DFT results

| Crystal | Case | Functional | Remark | Solution energy (taking up rutile GeO2 and giving off monoclinic ZrO2) [eV per Ge] | Magnitude of the change on doping in the vacuum-level step [eV] |
|---|---|---|---|---|---|
| M-phase (P21/c) ZrO2 (111) film with 6 layers of metal ions and vacuum on both sides | bare, 1 Ge_Zr per 49 Å² cell, dopants in the middle layers | r2SCAN on r2SCAN+rVV10 geometries | not checked against measurements | 1.086 | 0.21 |